Computed values

Formula & System & Theory & Remark & A_iso(⁸⁹Y) [MHz] & ⁸⁹Y dipolar hyperfine coupling constant T (A∥ = A_iso + 2T) [MHz] \\
\hline
cubic Y2O3 & defect pair of substitutional Al on the Y site and substitutional Al on the Y site (AlY–AlY), charge -1, spin 1/2, on the Y site with 6 O at a mean 2.28 Å and the Y site with 6 O at a mean 2.28 Å, about C1 symmetry, nucleus: Y with 6 O at 2.27 to 2.35 Å, 3.8 Å from the atom with the most spin & r2SCAN on HSE06 geometries & hardly checked against measurements for such a metal; the orbital term is left out, and may be large; the isotropic part lacks core polarization & -19.5 & -1.07 \\